## gaseous bis(cyclopentadienyl)osmium (OsCp2), Os atom (bonded to 10 C), isolated, in vacuum
r²SCAN+rVV10 results
bonded Os–C distance: 2.18 Å